## amorphous phase of In-Ga-Zn-O with 2:1:3 cation stoichiometry, H atom (of a hydroxyl; nearest O at 0.981 and 1.82 Å; its O has Zn at 2.02 Å (which has 5 O), In at 2.17 Å (6 O), Zn at 2.18 Å (5 O)) at interstitial H (charge +1; as a hydroxyl; nearest metals Zn at 2.4 Å, Ga at 2.4 Å, In at 2.4 Å, Zn at 2.6 Å and In at 2.7 Å)
LAK on r2SCAN geometries results
remark: such values missed their lab check, which had only other elements; a learned potential made the glass; includes a lasting rearrangement of the glass
²H quadrupolar coupling constant (C_Q): 0.240 MHz
EFG asymmetry parameter η: 0.08

## non-crystalline In-Ga oxide of metal composition In:Ga = 2:1, H atom (neighbours In at 1.95 Å (which has 5 O), In at 1.97 Å (5 O); nearest O at 2.59 and 2.67 Å) at an O vacancy holding one H (charge +1; as H on metal; the missing O was bonded to 4 In; nearest metals In at 2.2 Å, In at 2.2 Å, In at 2.5 Å, In at 2.6 Å and Ga at 3.6 Å)
HSE06 on r2SCAN geometries results
remark: such values missed their lab check, which had only other elements; a learned potential made the glass
²H quadrupolar coupling constant (C_Q): -0.032 MHz
EFG asymmetry parameter η: 0.85